Within LC-ωPBE-D3(BJ)/SMD//B3LYP-D4, aqueous-phase Ge–Si bond scission by HF + H3O⁺ in the SiGe model cluster GeH(SiH3)(OH)-SiH3 (3 further explicit waters, etchant at 1 mol/L, its parts already together, direct path with no adduct) (remark: this method missed its lab check) is found to have a G(reactant complex) − G(separated reactants) at 25 °C of 8.7 kJ mol⁻¹, a G(TS) − G(separated reactants) for Ge–F bond making, Ge–Si bond breaking and 3 H transfers at 25 °C of 164.2 kJ mol⁻¹ and a Gibbs free energy change from the separated reactants to the product complex at 25 °C of -3.1 kJ mol⁻¹.
Within ωB97M-V/SMD//B3LYP-D4, aqueous oxidation of a corner SiH-Si linkage in an H-terminated 10-atom Si cluster that represents the (111) surface, by H2O2 in the presence of HF (3 further explicit waters, etchant at 1 mol/L, its parts already together, one-step oxidation) (remark: this method missed its lab check) is found to have a G(reactant complex) − G(separated reactants) at 25 °C of 25.9 kJ mol⁻¹, a ΔG‡ (separated-reactant reference), 2 Si-O bonds form while Si-Si and O-O break and 4 H transfer, 25 °C of 133.1 kJ mol⁻¹ and a Gibbs free energy change from the separated reactants to the product complex at 25 °C of -445.1 kJ mol⁻¹.
Within r2SCAN-D4/SMD//B3LYP-D4, neutral Ge–Si bond hydrolysis in Ge(SiH3)(OH)F–SiH3 (SiGe cluster model) in water (3 further explicit waters, in pure water, associative path) (remark: this method missed its lab check) is found to have a G(reactant complex) − G(separated reactants) at 25 °C of 9.6 kJ mol⁻¹, a free energy of intermediate 1 (adduct) at 25 °C with respect to the separated reactants of 53.0 kJ mol⁻¹, a Gibbs free energy of TS2 (Ge–Si bond cleavage) relative to the separated reactants at 25 °C of 148.2 kJ mol⁻¹, a relative free energy of the bond-cleaved second intermediate bearing a new group on its center (25 °C, sum of isolated reactants set to zero) of 140.6 kJ mol⁻¹ and a Gibbs free energy change from the separated reactants to the product complex at 25 °C of -10.0 kJ mol⁻¹.
Within r2SCAN-D4/SMD//B3LYP-D4, aqueous etching of the Si-C bond of Si(OH)F2-CH2SiH3, a cluster model of SiC or SiCO, by a pair of HF molecules (3 further explicit waters, etchant at 1 mol/L, its parts already together, associative path) (remark: this method missed its lab check) is found to have a G(reactant complex) − G(separated reactants) at 25 °C of 22.3 kJ mol⁻¹, a first transition-state Gibbs energy referenced to infinitely separated reactants (silicon–fluorine bond formation and 4 hydrogen transfers, 25 °C) of 38.7 kJ mol⁻¹, a free energy of intermediate 1 (adduct) at 25 °C with respect to the separated reactants of 22.0 kJ mol⁻¹, a G(TS2) − G(separated reactants) for the Si–F bond-forming and H-transfer step at 25 °C of 47.4 kJ mol⁻¹, a ΔG(IM2) relative to isolated reactants (adduct, T = 25 °C) of 32.5 kJ mol⁻¹ and a Gibbs energy of the third transition state relative to the separated reactants (Si-C breaks and 3 H transfers, 25 °C) of 120.6 kJ/mol.
Within ωB97M-V/C-PCM//B3LYP-D4, the aqueous oxidation of the SiHF-Si back bond at an edge site of an H-capped Si10 cluster modelling silicon (100), by H2O2 with F⁻ (3 further explicit waters, etchant at 1 mol/L, its parts already together, multistep oxidation) (remark: this method missed its lab check) is found to have a G(reactant complex) − G(separated reactants) at 25 °C of 16.5 kJ mol⁻¹, a free energy of intermediate 1 (adduct) at 25 °C with respect to the separated reactants of 16.2 kJ mol⁻¹, a ΔG(TS2, 2 H transfers) vs. separated reactants at 25 °C of 29.2 kJ mol⁻¹, a ΔG(IM2) relative to isolated reactants (adduct, T = 25 °C) of 14.8 kJ mol⁻¹, a Gibbs energy of the third transition state relative to the separated reactants (2 Si-O bonds form, Si-Si breaks and O-O breaks, 25 °C) of 58.6 kJ/mol and a Gibbs free energy change from the separated reactants to the product complex at 25 °C of -507.6 kJ mol⁻¹.
aqueous Si–N cleavage in a silicon nitride cluster model (ring SiF2NH(SiH2NH)3, site SiF2-NH, etching species OH⁻) (3 further explicit waters, etchant at 1 mol/L, associative path) was studied in ωB97M-V/C-PCM//B3LYP-D4 (remark: this method missed its lab check), where its G(reactant complex) − G(separated reactants) at 25 °C equals 28.2 kJ mol⁻¹, its G(TS1) − G(separated reactants) for Si–O formation at 25 °C equals 43.5 kJ mol⁻¹, its free energy of intermediate 1 (adduct) at 25 °C with respect to the separated reactants equals 27.1 kJ mol⁻¹, its ΔG(IM2) relative to isolated reactants (adduct, T = 25 °C) equals -45.3 kJ mol⁻¹, its Gibbs free energy of the third intermediate (adduct) relative to the separated reactants at 25 °C equals 3.9 kJ mol⁻¹ and its G_TS4 − ΣG(isolated reactants) at 25 °C (cleavage of the Si–N bond and transfer of H) equals 15.0 kJ mol⁻¹.
Within DLPNO-CCSD(T)/CBS//B3LYP-D4 plus ωB97M-V/SMD solvation, the aqueous cleavage of the Si-N bond of SiF3-NHBH2 (a cluster model of SiBN) by HF2⁻ (3 further explicit waters, etchant at 1 mol/L, associative path) (remark: this method missed its lab check) is found to have a G(reactant complex) − G(separated reactants) at 25 °C of 25.6 kJ mol⁻¹, a free energy of intermediate 1 (adduct) at 25 °C with respect to the separated reactants of -17.0 kJ mol⁻¹, a ΔG(IM2) relative to isolated reactants (adduct, T = 25 °C) of 30.5 kJ mol⁻¹ and a Gibbs free energy change from the separated reactants to the product complex at 25 °C of -93.0 kJ mol⁻¹.
Within ωB97M-V/SMD//B3LYP-D4, the aqueous cleavage of the Si-Ge bond of Si(GeH3)(OH)2-GeH3 (a cluster model of SiGe) by HF2⁻ (2 further explicit waters, etchant at 1 mol/L, associative path) (remark: this method missed its lab check) is found to have a G(reactant complex) − G(separated reactants) at 25 °C of 15.5 kJ mol⁻¹, a G(TS1) − G(separated reactants) for Si–F formation at 25 °C of 46.6 kJ mol⁻¹, a free energy of intermediate 1 (adduct) at 25 °C with respect to the separated reactants of 28.1 kJ mol⁻¹, a Gibbs free energy of TS2 (Si–Ge bond cleavage) relative to the separated reactants at 25 °C of 35.8 kJ mol⁻¹, a relative free energy of the bond-cleaved second intermediate bearing a new group on its center (25 °C, sum of isolated reactants set to zero) of 12.0 kJ mol⁻¹ and a Gibbs free energy of TS3 (3 H transfers) relative to the separated reactants at 25 °C of 22.7 kJ mol⁻¹.